* the reaction Rh(acac)(cod)* → Rh(cyclo[CH2CH2CHCHCH2CHCHCH])(acac)* + H* on Rh(211) precovered with 11.2 B per nm², 1.78 nm² cell, acac: acetylacetonate, cod: 1,5-cyclooctadiene: rev-vdW-DF2 (remark: this method missed its lab check on clean surfaces' barriers; the barrier may be far too high, as the path may not begin at the reactant's lowest pose) transition-state level on the energy profile, with the gas-phase reactant as zero -2.13 eV
* corundum (aluminum oxide), Cl–Cl complex (Cl_O–Cl_O), charge +1, spin 1/2, about C1 symmetry, nucleus: Al with 3 O at 1.78 to 1.80 Å, part of the defect and with the most spin: r²SCAN on HSE06 geometries (remark: this charge is never the stable one) ²⁷Al nuclear quadrupole coupling constant (NQCC) 4.28 MHz, local spin population from Voronoi analysis 0.385 electrons
* α-cristobalite SiO2 (101) with silanol number αOH = 4.9 nm⁻² (single silanols), C atom (in a molecule with no bond to the surface; bonded to H and 2 C; one of 2 alike) of intact adsorbed Ni(acac)2, adsorption density 0.61 nm⁻²: PBEsol ΔSCF on r²SCAN+rVV10 geometries (remark: its lab check passed, but had no case like this) C 1s BE (vs. E_vac of the adsorbate-free surface, one-point calibration to experiment) 289.97 eV
* MoCl4 adsorbed on Si-terminated tetragonal MoSi2(112) precovered with 4.0 N(CH3)2 per nm², 1.24 nm² cell: optB88-vdW//rev-vdW-DF2 (remark: a rough estimate, and no saddle; the path's top lies elsewhere) energy required to push the molecule through the adsorbed layer, relative to the gas 0.11 eV
* zinc-blende ZnS, B interstitial, in the most stable geometry along its diffusion pathway: r2SCAN (remark: a rival form or path lies close; not checked against measurements) relaxation volume at charge +3, Fermi level at the top of the valence band 39.9 Å3, relaxation volume in charge state +3 with the Fermi level at the conduction band minimum 68.0 Å3
* (111) face of silicon with I at a coverage of 0.9 nm⁻² substituting for H in an original termination of one H per outermost atom, recoil ejection of SiI from the surface, 1.15 nm² cell, 0 K, initial velocity along the outward normal given to the whole SiI unit, which is anchored by 3 Si-Si bonds and whose Si sits 2.49 Å below the top atom: r²SCAN molecular dynamics (remark: not checked against measurements; it's so stretched that it may come apart) estimated outward kinetic energy Ek retained by SiI after ejection by a recoil of 30.81 eV 19.43 eV, estimated outward kinetic energy Ek retained by SiI after ejection by a recoil of 34.38 eV 24.45 eV
* heavily doped InSb (F-43m) with 3.12% substitution of Sb by As ([As] = 4.5×10²⁰ cm⁻³), ordered doping with neutral centers, lattice parameters constrained to undoped r2SCAN+rVV10 values, excluding spin-orbit coupling: TASK on r²SCAN geometries (remark: not checked against measurements) number of free carriers each dopant contributes to the host bands 0.00
* wurtzite aluminum nitride (space group P63mc, no. 186), Hf–vacancy complex (Hf_Al–V_Al), charge state 0, S = 1, approximately Cs symmetry: r²SCAN on HSE06 geometries N↑ − N↓ summed over all Al atoms 0.01 electrons, N↑ − N↓ summed over all Hf atoms 0.01 electrons, N↑ − N↓ summed over all N atoms 1.99 electrons
* a-In2O3, pristine structure: r²SCAN with semicore states (remark: such values missed their lab check, which had only other elements; a learned potential made the glass) ¹¹⁵In C_Q magnitude averaged over sites and over 7 quenched models 212 MHz, smallest site-averaged ¹¹⁵In C_Q magnitude among 7 quenched models 204 MHz, largest site-averaged ¹¹⁵In C_Q magnitude among 7 quenched models 221 MHz, 1σ sample-to-sample spread in the mean absolute ¹¹⁵In quadrupolar coupling constant C_Q across 7 quenched samples 6 MHz
* amorphous In-Ga-Zn oxide (In:Ga:Zn = 3:1:1), In atom (bonded to 6 O; 3.93 Å from the defect) at an O vacancy holding one H (charge -1; as H on metal; the missing O was bonded to 2 In and 2 Zn; nearest metals Zn at 1.9 Å, In at 2.2 Å, In at 2.3 Å, Zn at 2.3 Å and Zn at 3.0 Å): LAK on r²SCAN geometries (remark: such values missed their lab check, which had only other elements; a learned potential made the glass; it may ionize in a larger cell; metals trap two of the electrons, and in HSE06 such forms are almost never as stable as charge +1; the sign means little, as η is near 1) ¹¹⁵In quadrupolar coupling constant C_Q 138 MHz
* a-InZnO (In:Zn = 1:1), Zn atom (bonded to 4 O at 1.93 to 2.00 Å), non-defective cell, melt-quench realization 7: LAK on r²SCAN geometries (remark: such values missed their lab check; a learned potential made the glass) C_Q (e²qQ/h) of ⁶⁷Zn 17.2 MHz
* β-Si3N4(0001) surface terminated with 6.0 NH2 and 6.0 NH per nm², band of the symmetric C-H stretch of CH3 bonded to O (2 modes per cell) at the reacting site after the step N-H* + Si(nPr)(OMe)3 → N-Si(nPr)(OMe)2* + MeOH, 1.5 nm² per periodic cell: PBEsol (remark: not checked against measurements; the product may have lower forms) IIR per cell (E ⊥ surface) 33 km/mol
* Ge(111), with one H on each top Ge atom, after adsorbing 14.4 O per nm², reaction H2O(g) → O(surface) + H2(g), 1.25 nm² cell: r²SCAN+rVV10 (remark: this method missed its lab check on metals; a rebuilt layer, which a real surface needn't reach) mean ΔE_rxn from zero up to this coverage -0.08 eV
* transition state of the gas-phase reaction Ru(C2H5)Cp(CO)2 + SiH(OSiH3)3 → RuH(C2H5)(CO)2 + Si(OSiH3)3(cyclo[CHCHCHCHCH]), singlet path; second reactant: a molecular model of a hydride; surface modeled: silica: ωB97X-D3(BJ) forming Si–C bond length 1.93 angstrom, Si–C Mayer bond order (forming bond) 0.89
* Ir(111)-(2×2)-O (θ = 1/4, fcc sites), C atom (bonded to H and 2 C; one of 3 alike) of intact adsorbed pyridine, adsorption density 0.98 nm⁻²: PBEsol ΔSCF on r²SCAN+rVV10 geometries (remark: not checked against measurements; at best metastable, as a reacted form is lower) core-level C 1s binding-energy shift (relative to C bonded to H and 2 C in gaseous pyridine, a mean over 3 such atoms, after adding the adsorbate-free surface's work function) -0.48 eV
* amorphous HfO2 surface at a coverage of 6.7 F atoms per nm², Cl atom (bonded to Ta; one of 3 alike) of intact adsorbed TaCl5, adsorption density 0.84 nm⁻²: PBEsol ΔSCF on r²SCAN+rVV10 geometries (remark: not checked against measurements; one small patch, and a learned potential made the glass; the surface is metastable, as it has a lower form) Cl 2p3/2 core-level shift vs. the mean of the 5 Cl atoms bonded to Ta in gas-phase TaCl5 -0.47 eV